* Ti6Cr6Ge3SiSb2 in P31m: DFT (r2SCAN) formation energy -0.4 eV/atom
* Sn3Ge2 in P-3: DFT (r2SCAN) formation energy 0.0 eV/atom
* SrC₃ in C2/m, no. 12: r2SCAN+rVV10 formation energy -0.1 eV/atom
* Y₂Co₅Cu₂ in R3̄m, no. 166: DFT (r2SCAN) formation energy -0.1 eV/atom
* ReB2-type WB₂ in P6₃/mmc, no. 194: DFT (r2SCAN) formation energy -0.4 eV/atom
* Ta₃Te₅ in C2/m, no. 12: r2SCAN+rVV10 formation energy -0.4 eV/atom
* CuInSn₂SiN₄ in P2₁/c, no. 14: r2SCAN+rVV10 formation energy -0.3 eV/atom
* tetragonal Nb₅Ge₃: DFT (r2SCAN) formation energy -0.5 eV/atom
* RhBi₄ in Ia3̄d, no. 230: r2SCAN+rVV10 formation energy -0.1 eV/atom
* Sc₃Ni₂₀P₆ in Fm3̄m, no. 225: DFT (r2SCAN) formation energy -0.6 eV/atom
* Cm₆NiSb₂ in P6̄2m, no. 189: DFT (r2SCAN) formation energy -0.7 eV/atom
* Nb₃SbS₆ in P6₃22, no. 182: r2SCAN+rVV10 formation energy -1.1 eV/atom
* LiFe₂Mo₃N₆ in Cmcm, no. 63: DFT-PBEsol formation energy -0.5 eV/atom
* Ta₂PtSn₃ in Pmma, no. 51: DFT (r2SCAN) formation energy -0.2 eV/atom
* MgHfVN3 in C2/m: DFT (r2SCAN) formation energy -1.5 eV/atom
* CaBiSiO₄Cl in P2/c, no. 13: r2SCAN+rVV10 formation energy -2.6 eV/atom